First-principles data

r²SCAN predicts that Bi<sub>2</sub>CaPd<sub>6</sub> (P-3m1, #164) has a reflectance (450 nm) of 48 %, a reflectance (550 nm) of 52 %, a reflectance (633 nm) of 60 % and a reflectance (650 nm) of 60 %.

r²SCAN gives HfTaAlC (P-6m2) a reflectance (450 nm) of 46 %, a reflectance (550 nm) of 43 %, a reflectance (633 nm) of 47 % and a reflectance (650 nm) of 48 %.

r2SCAN+rVV10 predicts that Y4SiPTe2 (P2/m) has a reflectance (450 nm) of 32 %, a reflectance (550 nm) of 32 %, a reflectance (633 nm) of 35 % and a reflectance (650 nm) of 35 %.

r²SCAN predicts that MnIr2Ga4 (R-3m) has a reflectance (450 nm) of 41 %, a reflectance (550 nm) of 50 %, a reflectance (633 nm) of 58 % and a reflectance (650 nm) of 59 %.